With PBE+D3(BJ), we obtain for NaSH (Pbcm) a heat of formation of -0.78 eV/atom. Experimentally, NaSH (R-3m) has a formation enthalpy of -56.5 kcal/mol, or -0.817 eV/atom (298 K).
With rev-vdW-DF2, we obtain for trigonal GeBi3SbSe7 (P3m1, No. 156) a heat of formation of -0.35 eV/atom.
Calculations on HgZn4S5 (R3m) with GGA-PBEsol yield a heat of formation of -0.66 eV/atom.
Calculations on rhombohedral Co3Cu3Sn2 (R-3m, No. 166) with GGA-PBEsol (remark: doubtful: it includes the strain energy of another functional's geometry) yield a heat of formation of 0.10 eV/atom.
Calculations on tetragonal Pb2CdSeTe2 (I4mm, No. 107) with r2SCAN+rVV10 (remark: doubtful: it includes the strain energy of another functional's geometry) yield a heat of formation of -0.50 eV/atom.
With MACE-MPA-0 (machine-learned potential), we obtain for trigonal MnFeCoNi (P3m1, No. 156) a heat of formation of 0.04 eV/atom.
Calculations on SrCaZr2O6 (P4/mmm) with DFT-LDA (remark: doubtful: it includes the strain energy of another functional's geometry) yield a heat of formation of -3.54 eV/atom.
With LAK, we obtain for tetragonal Sr2Ti2Sb2OF2 (I4/mmm, No. 139) (remark: doubtful: it includes the strain energy of another functional's geometry) a heat of formation of -2.43 eV/atom.
Calculations on triclinic Ga12P6As3BiSb2 (P1, No. 1) with PET-OMat-S+D3(BJ) (machine-learned potential) yield a heat of formation of -0.22 eV/atom.
Calculations on trigonal Hf2SnSe6 (P-3m1, No. 164) with GGA-PBE (remark: doubtful: it includes the strain energy of another functional's geometry) yield a heat of formation of -0.99 eV/atom.
With GGA-PBEsol, we obtain for YAg5 (P6/mmm) a heat of formation of -0.12 eV/atom.
With SevenNet-0 (machine-learned potential), we obtain for Al2PSb (P4/mmm) a heat of formation of -0.07 eV/atom.
With PBE+D3(BJ), we obtain for hexagonal Au2AgGe (P-6m2, No. 187) a heat of formation of 0.16 eV/atom.
With DFT-LDA, we obtain for tetragonal Bi3TiAl2O9 (P4/mmm, No. 123) (remark: doubtful: it includes the strain energy of another functional's geometry) a heat of formation of -2.24 eV/atom.
Calculations on orthorhombic GdY3V4O16 (C222, No. 21) with PBE+U yield a heat of formation of -3.20 eV/atom.
Calculations on trigonal ordered HfS0.5Se1.5 (P3m1, No. 156) with DFT-LDA (remark: doubtful: it includes the strain energy of another functional's geometry) yield a heat of formation of -1.49 eV/atom.
Calculations on Fe3PtNi8 (Pmmm) with SevenNet-l3i5 (machine-learned potential) yield a heat of formation of -0.10 eV/atom.
With GGA-PBE, we obtain for L10 CoPt (P4/mmm) a heat of formation of -0.09 eV/atom.
With r²SCAN, we obtain for trigonal GeBi3GaSe7 (P3m1, No. 156) (remark: doubtful: it includes the strain energy of another functional's geometry) a heat of formation of -0.37 eV/atom.
Calculations on tetragonal Pb2ZrTiO6 (P4/mmm, No. 123) with DFT-LDA (remark: doubtful: it includes the strain energy of another functional's geometry) yield a heat of formation of -2.77 eV/atom.
With MACE-MPA-0 (machine-learned potential), we obtain for cubic Ni2Si (Fm-3m, No. 225) a heat of formation of -0.40 eV/atom. Experiment gives Ni2Si (δ, orthorhombic, Pnma) a formation enthalpy of -33.6 kcal/mol.
With GGA-PBEsol, we obtain for monoclinic Ta2WMo3C6 (Cm, No. 8) (remark: doubtful: it includes the strain energy of another functional's geometry) a heat of formation of -0.19 eV/atom.
Calculations on orthorhombic NbZr3O8 (Pmmm, No. 47) with MACE-MPA-0 (machine-learned potential) yield a heat of formation of -3.20 eV/atom.
With GGA-PBE, we obtain for monoclinic Ni2Pd4Ge2Si (Pm, No. 6) a heat of formation of -0.48 eV/atom.
With MACE-MPA-0 (machine-learned potential), we obtain for Sr2ZrTiO6 (P4/mcc) a heat of formation of -3.32 eV/atom.
With rSCAN, we obtain for V3Ge (P63/mmc) (remark: doubtful: it includes the strain energy of another functional's geometry) a heat of formation of -0.25 eV/atom. Experimentally, V3Ge (cubic, Pm-3n) has a formation enthalpy of -141.2 kJ/mol (298 K).
With optB88-vdW, we obtain for monoclinic CoRu2Ni (Cm, No. 8) a heat of formation of 0.13 eV/atom.
Calculations on tetragonal CoPt2Ni3Si6 (P4mm, No. 99) with r²SCAN (remark: doubtful: it includes the strain energy of another functional's geometry) yield a heat of formation of -0.41 eV/atom.
With AM05, we obtain for monoclinic Ba2LaNbO6 (C2/m, No. 12) a heat of formation of -3.20 eV/atom.
Calculations on tetragonal K2PdBr4 (P4/mmm, No. 123) with GGA-PBE yield a heat of formation of -1.29 eV/atom. In experiments on it, the formation enthalpy is -908.8 kJ/mol, or -1.346 eV/atom.
With PET-OMat-S (machine-learned potential), we obtain for Ag4CuNiSn2 (P-4m2) a heat of formation of 0.00 eV/atom.
With PBE+U, we obtain for tetragonal Rb6Ni2O5 (P42/mnm, No. 136) a heat of formation of -1.22 eV/atom.